Task: estimate the r²SCAN result for As on N's site next to Mg on Ga's site in wurtzite GaN [P63mc] (in its lowest form at each charge) (remark: the pair may not be bound; not checked against measurements).
Answer: lowest principal value of the elastic dipole (positive if it expands the crystal) (charge -1, Fermi level at the valence band top) 22.4 eV, middle principal value of the elastic dipole (positive if it expands the crystal) (charge -1, Fermi level at the valence band top) 23.9 eV and highest principal value of the elastic dipole (positive if it expands the crystal) (charge -1, Fermi level at the valence band top) 23.9 eV

Q: What does transition-state theory on RPBE-D3(0) on r2SCAN+rVV10 geometries give for an isolated Si atom on free-standing graphene containing a 21.8° tilt GB composed of five- and seven-membered rings (remark: not checked against measurements; bonds of the sheet break open; a lower site may be missing; the atom probably desorbs more easily than it passes; rough, by a factor of ten or more; no tunnelling)?
A: The log10 of the rate of crossing the barrier through the sheet in s⁻¹ (from where it lands, 25 °C) is -45.0 and the log10 of the rate of crossing the barrier through the sheet in s⁻¹ (from where it lands, 400 °C) is -13.2.

Q: What does LAK ΔSCF on r2SCAN geometries give for an O atom (bonded to 2 Hf at 2.03 to 2.16 Å and 1 Zr at 2.05 Å; 2.9 Å from the defect's centre; 4.2 Å into the orthorhombic Hf0.5Zr0.5O2 from the electrode's outer plane that the polarization points away from) at Al on Zr's site (3.1 Å into the orthorhombic Hf0.5Zr0.5O2 from the electrode's outer plane that the polarization points away from) in a stack of orthorhombic Hf0.5Zr0.5O2 between TiN(111) electrodes with 5.6 more O per nm² (remark: atoms' shifts narrowly missed their lab check; one small model of the interface; the oxide has a head-to-head domain wall)?
A: The core-level O 1s binding-energy shift (relative to the same atom without the defect) is -0.47 eV.

Q: What does HISS give for the phosphorus–hydrogen complex (P$_\text{Si}$–H$_\text{i}$) in alpha-quartz silicon(IV) oxide (total spin moment of 1 μB in the +1 charge state and 0 μB in the 0 charge state, with a metastable structure in the +1 charge state) (remark: one charge is never the lowest (negative U); one vibration describes it poorly; such barriers missed their lab check, and real ones can be far lower)?
A: The Marcus capture barrier (hole capture at charge 0) is 0.00 eV.

Q: What does r2SCAN+rVV10 give for a bilayer of GaSe-type GaInS2 (S-Ga-In-S from the bottom) on GaSe-type GaInS2 (S-In-Ga-S from the bottom) midway between AbbA BaaB and AbbA CbbC stacking (stacking order: bottom → top, anions: uppercase) (remark: not checked against measurements)?
A: The energy relative to AbbA BaaB stacking is 17.16 meV per unit cell and the interlayer spacing between the facing atomic planes is 3.260 Å.

Q: What does r2SCAN ΔSCF on HSE06 geometries give for a Si atom (bonded to 1 F at 1.62 Å and 3 Si at 2.34 to 2.46 Å; bonded to the added F; 1.2 Å into the Si from the interface) at an O vacancy with added 2 F (charge 0; 1.5 Å into the amorphous Si4O5N2 from the interface) in a stack of Si$_{4}$O$_{5}$N$_{2}$/Si(001) (remark: atoms' shifts narrowly missed their lab check; one small model of the interface; the frozen core made Si's shifts 12% too large in test molecules)?
A: The core-level Si 2p binding-energy shift (relative to the mean line inside the Si without the defect) is 1.21 eV.

Q: What does DD-PBE0 on HSE06 geometries give for Ge on Zr's site next to Hf on Zr's site in monoclinic ZrO2 [P21/c] (charge +1, spin 1/2, about C1 symmetry, nucleus: O with 1 Ge at 1.92 Å, 1 Hf at 2.26 Å and 2 Zr at 2.28 to 2.79 Å, 2.46 Å from the atom with the most spin)?
A: The isotropic ¹⁷O hyperfine coupling a is -16.1 MHz, the axial ¹⁷O hyperfine coupling b (A∥ = a + 2b) is -18.1 MHz, the quadrupole coupling eQVzz/h of ¹⁷O is -4.44 MHz and the net spin on the atom (in its Voronoi cell) is 0.107 electrons.

Task: estimate the HSE06 on r2SCAN geometries result for an O atom (bonded to 1 Ga and 3 Zn at 1.89 to 2.04 Å) in Ga-Zn-O in the amorphous phase (Ga:Zn at. ratio 1:2) (defect-free, melt-quenched sample 3) (remark: such values missed their lab check; a learned potential made the glass).
Answer: quadrupole coupling C_Q of ¹⁷O -2.69 MHz

Task: estimate the r2SCAN+rVV10//rev-vdW-DF2 result for BOC(CF$_{3}$)(CHC(CF$_{3}$)(O))* on Rh(100) (remark: the same calculation in rev-vdW-DF2 missed its lab check).
Answer: formation energy (against BH3(g), H2O(g), CH4(g), HF(g) and H2(g)) 5.51 eV

Q: What does B3LYP-D4/C-PCM with no outer waters give for the [Au(C$_{2}$H$_{4}$NO$_{2}$)(OH)(H$_{2}$O)]⁺ cation in water (square planar, singlet, ligand bound by 1 amine N and 1 carboxyl O; ligand, in any protonation state: glycinate)?
A: The bond length from Au to the ligand's amine N is 2.014 Å, the bond length from Au to the ligand's carboxyl O is 2.018 Å, the bond length from Au to hydroxide is 1.968 Å and the bond length from Au to water is 2.065 Å.

Task: estimate the PW6B95-D3(BJ)//ωB97X-D3(BJ) result for the reactant complex of the gas-phase insertion SiCl(CH3)3 + GeH2 → CH3Si(CH3)2GeH2Cl (singlet) (remark: not checked against measurements).
Answer: enthalpy at 298 K relative to the separated reactants -45.4 kJ/mol

Task: estimate the r2SCAN ΔSCF result for an O atom (neighbours Ga at 1.80 Å (which has 4 O), In at 2.18 Å (6 O), In at 2.19 Å (6 O)) in amorphous In-Ga-Zn oxide (In:Ga:Zn = 5:1:3) (defect-free, quenched sample 6) (remark: not checked against measurements; a learned potential made the glass).
Answer: core-level O 1s binding-energy shift (relative to its element's mean in the defect-free film) 0.24 eV

Q: What does r2SCAN on HSE06 geometries give for the sulfur–vacancy complex (S$_\text{N}$–v$_\text{B}$) in boron nitride [F$\bar{4}$3m, No. 216] (charge -1, spin 1/2, about C3v symmetry, nucleus: N with 3 B at 1.49 to 1.51 Å, 2.35 Å from the atom with the most spin, mean of 3 alike) (remark: in a test radical the isotropic part was over 25% off the all-electron value)?
A: The isotropic ¹⁴N hyperfine coupling a is 26.3 MHz and the axial ¹⁴N hyperfine coupling b (A∥ = a + 2b) is 8.87 MHz.

Q: What does DD-r2SCAN give for the beryllium–vacancy complex (Be$_\text{B}$–v$_\text{B}$) in cubic boron monoarsenide [F$\bar{4}$3m, No. 216] (most stable geometry for each charge state) (remark: the spin is unsure; not checked against measurements)?
A: The relaxation volume (charge -1, Fermi level at the valence band top) is 2.6 Å³, the relaxation volume (charge -1, Fermi level at the conduction band bottom) is 3.7 Å³, the slope of the formation energy with tensile biaxial strain in the (001) plane (charge -1, Fermi level at the valence band top, minimum over orientations) is -125 meV/%, the slope of the formation energy with tensile biaxial strain in the (001) plane (charge -1, Fermi level at the valence band top, maximum over orientations) is 140 meV/%, the slope of the formation energy with tensile strain under uniaxial stress along [110] (charge -1, Fermi level at the valence band top, minimum over orientations) is -66 meV/% and the slope of the formation energy with tensile strain under uniaxial stress along [110] (charge -1, Fermi level at the valence band top, maximum over orientations) is 147 meV/%.

Task: estimate the PBE0-D3(BJ)//ωB97X-D3(BJ) result for the exchange reaction SiCl$_{3}$CH$_{3}$(g) + Al(CH$_{3}$)$_{3}$(g) → SiCl$_{2}$(CH$_{3}$)$_{2}$(g) + Al(CH$_{3}$)$_{2}$Cl(g) (remark: not checked against measurements).
Answer: reaction enthalpy at 298 K -89.2 kJ/mol

Q: What does r²SCAN give for an O atom (bonded to 2 In and 1 Ga; 3.47 Å from the defect) at interstitial H (charge -1; as a hydroxyl; nearest metals In at 2.8 Å, In at 2.9 Å, Ga at 2.9 Å, In at 3.0 Å and In at 3.1 Å) in In-Ga-O in the amorphous phase (In:Ga at. ratio 2:1) (remark: such values missed their lab check; a learned potential made the glass; metals trap two of the electrons, and in HSE06 such forms are almost never as stable as charge +1; includes a lasting rearrangement of the glass)?
A: The quadrupole coupling C_Q of ¹⁷O is 2.93 MHz and the field-gradient asymmetry η is 0.53.

Task: estimate the r2SCAN on HSE06 geometries result for a nickel-for-titanium substitution (Ni$_\text{Ti}$) in rutile (titanium(IV) oxide) (charge +1, spin 1/2, about C1 symmetry, nucleus: O with 1 Ni at 1.88 Å and 2 Ti at 1.90 to 2.10 Å, 2.6 Å from the atom with the most spin) (remark: this charge is never the stable one; the ground state is unsure).
Answer: quadrupole coupling eQVzz/h of ¹⁷O -7.07 MHz and net spin on the atom (in its Voronoi cell) 0.026 electrons

Q: What does r2SCAN+rVV10 give for a single Mn adatom on 3%-biaxially-tensile-strained monolayer MoS$_{2}$ (remark: this method missed its lab check on metal adatoms; may depend on the cell and k-mesh; functionals disagree on its spin)?
A: The adsorption energy from the free atom (negative if bound) is -1.465 eV.

Q: What does HSE06 give for a Si atom (bonded to 4 O at 1.58 to 1.77 Å; 2.4 Å from the defect's centre; 5.3 Å into the amorphous SiO2 from the other interface) at interstitial H (charge +1; 5.7 Å into the amorphous SiO2 from the interface) in a stack of amorphous HfO2 on amorphous SiO2 (remark: one small model of the interface)?
A: The intrinsic-atomic-orbital (IAO) charge of Si (ground state) is 1.85 e.

Q: What does binary-encounter-Bethe (BEB) theory on G0W0 levels//ωB97X-D3(BJ) give for gaseous PO2(OH) (name: hydroxodioxophosphorus) (remark: not checked against measurements)?
A: The electron energy at the peak of the ionization cross section is 94 eV.

Q: What does rev-vdW-DF2 give for CH$_{3}$Br_ad → CH$_{3}$_ad + Br_ad on the (010) facet of ScSi terminated by both Sc and Si (axis lengths c < a < b)?
A: The C-Br distance in the transition state (breaking bond) is 2.29 Å, the magnitude of the transition state's imaginary frequency (rigid slab) is 243 cm-1 and the net Bader charge on the adsorbate in the transition state is -0.46 e.

Q: What does rev-vdW-DF2 give for CH$_{2}$CH* dissociating to CH$_{2}$C* + H* on Al/Cu-terminated θ-CuAl$_{2}$(101) (remark: not checked against measurements; the surface itself rearranges)?
A: The reaction energy (each species adsorbed separately) is 0.53 eV.

Task: estimate the TASK result for Ga on Hf's site near the interface of amorphous HfO2 on amorphous In3GaZn2O8 (1.2 Å into the amorphous HfO2 from interface 2, at a site bonded to 6 O) (remark: one site in one model; a metastable level in HSE06; the same calculation in HSE06 missed its lab check).
Answer: transition level above valence band of amorphous In3GaZn2O8 (0/-1) 0.47 eV

Task: estimate the r2SCAN+rVV10 result for polar Pca2₁ HfO$_{2}$ containing Ca on 6.25% of cation sites together with compensating O-site vacancies on 3.12% of O sites (uniform cation-plane-crossing switching path through Pbcm (oxygen crosses), (111) film, ε$_{biax}$ = +2%, one quasirandom Hf$_{30}$Ca$_{2}$O$_{62}$ cell) (remark: this method missed its lab check; real films switch at far lower fields).
Answer: intrinsic coercive field from the path's steepest slope (forward) 20.8 MV/cm and intrinsic coercive field from the path's steepest slope (backward) 19.2 MV/cm

Q: What does r2SCAN ΔSCF give for a germanium-for-silicon substitution (Ge$_\text{Si}$) in sinoite (disilicon dinitride oxide) (charge -2, atom: N with 2 Si at 1.68 Å and 1 Ge at 2.04 Å, 1.8 Å from the defect) (remark: such values missed their lab check; metastable, as the same atoms form a lower defect)?
A: The core-level N 1s binding-energy shift (relative to the perfect crystal) is -2.56 eV, the initial-state part of the N 1s shift (relative to the perfect crystal) is -2.12 eV and the final-state (screening) part of the N 1s shift (relative to the perfect crystal) is -0.44 eV.

Q: What does LC-ωPBE-D3(BJ)/SMD//B3LYP-D4 give for the aqueous oxidation of the Si-Si bond of SiH(OH)-SiH2 in the ring SiH(OH)(SiH2)5 (a cluster model of amorphous silicon) by peracetic acid (3 further explicit waters, etchant at 1 mol/L, multistep oxidation) (remark: this method missed its lab check)?
A: The Gibbs energy of the reactant complex relative to the separated reactants (25 °C) is 16.1 kJ/mol, the Gibbs energy of the intermediate relative to the separated reactants (adduct, 25 °C) is 66.5 kJ/mol, the Gibbs energy of the second transition state relative to the separated reactants (Si-O forms, Si-Si breaks and O-O breaks, 25 °C) is 94.0 kJ/mol and the Gibbs energy of the product complex relative to the separated reactants (25 °C) is -495.6 kJ/mol.

Q: What does HSE06 give for a tungsten-for-zinc substitution (W$_\text{Zn}$) in Zn$_{4}$SeS$_{3}$ [P$\bar{4}$3m, No. 215] (alloy with an ordered atomic arrangement)?
A: The distance from the W atom to its nearest neighbour, S (charge +2) is 2.31 Å, the displacement of the W atom from the lattice site (charge +2) is 0.03 Å, the distance from the W atom to its nearest neighbour, S (charge +1) is 2.35 Å, the displacement of the W atom from the lattice site (charge +1) is 0.21 Å, the distance from the W atom to its nearest neighbour, S (charge 0) is 2.37 Å and the displacement of the W atom from the lattice site (charge 0) is 0.41 Å.

Q: What does G0W0@ωB97X-D3(BJ)//ωB97X-D3(BJ) give for gaseous Ti(NCO)(NMe2)3 (name: tris(dimethylamido)(isocyanato)titanium) (remark: not checked against measurements)?
A: The binding energy of occupied level 13 (counted from the highest, with levels of like energy grouped) is 16.5 eV, the binding energy of occupied level 14 (counted from the highest, with levels of like energy grouped) is 20.0 eV, the binding energy of occupied level 15 (counted from the highest, with levels of like energy grouped) is 23.0 eV, the binding energy of occupied level 16 (counted from the highest, with levels of like energy grouped) is 27.3 eV, the binding energy of occupied level 17 (counted from the highest, with levels of like energy grouped) is 27.3 eV and the binding energy of occupied level 18 (counted from the highest, with levels of like energy grouped) is 32.5 eV.

Q: What does PBEsol on rescaled r2SCAN geometries give for a free-standing 0.67 nm thick (100) film of NbP [I41md] (4 atomic layers, with 2.6 F atoms/nm² adsorbed in an ordered layer on the top face, 300 K, current along [010]) (remark: not checked against measurements)?
A: The ballistic conductance per width (Fermi level shifted by -0.2 eV) is 3.84 G₀/nm, the ballistic conductance per width (Fermi level shifted by -0.1 eV) is 3.29 G₀/nm, the ballistic conductance per width (Fermi level shifted by +0.1 eV) is 3.72 G₀/nm and the ballistic conductance per width (Fermi level shifted by +0.2 eV) is 3.05 G₀/nm.

Task: estimate the HISS result for a Ge vacancy near the interface between SiO$_{2}$ and relaxed Si$_{0.25}$Ge$_{0.75}$(001) (6.1 Å from interface 2 on the Si$_{0.25}$Ge$_{0.75}$ side, at a site with 3 Ge and 1 Si nearest neighbours) (remark: one site in one model; one charge is only metastable; the same calculation in HSE06 missed its lab check).
Answer: transition level above valence band of Si0.25Ge0.75 (-3/-4) 1.41 eV

Q: What does r²SCAN give for an O atom (bonded to 1 Ga and 3 Zn; 3.99 Å from the defect) at interstitial H (charge -1; as a hydroxyl; nearest metals Zn at 2.4 Å, Ga at 2.4 Å, Zn at 2.5 Å, Zn at 2.6 Å and Ga at 2.6 Å) in amorphous indium gallium zinc oxide with an atomic ratio of In:Ga:Zn = 1:3:6 (remark: such values missed their lab check; a learned potential made the glass; metals trap two of the electrons, and in HSE06 such forms are almost never as stable as charge +1; includes a lasting rearrangement of the glass)?
A: The quadrupole coupling C_Q of ¹⁷O is 2.44 MHz and the field-gradient asymmetry η is 0.06.

Task: estimate the DD-PBE0 + transition-state theory with r2SCAN prefactors result for H interstitial in amorphous In-Ga-Zn-O (In:Ga:Zn = 1:1:4) (156-atom cell, configuration 1) (remark: a learned potential made the glass; the activation energy is too high, to judge by measurements).
Answer: log10 of the diffusivity's Arrhenius prefactor in cm²/s (charge +1, 100 to 400 °C) -1.4